DFT results

crystal	space group	system	method	distance from the Ba atom to its nearest neighbour, Se (charge +1) [Å]	displacement of the Ba atom from the lattice site (charge +1) [Å]	distance from the Ba atom to its nearest neighbour, Se (charge -1) [Å]	displacement of the Ba atom from the lattice site (charge -1) [Å]
As2Se3	C2/m	Ba on As's site, on the 4i site with 6 Se neighbours at a mean 2.68 Å	r2SCAN+rVV10	3.06	1.41	3.01	0.98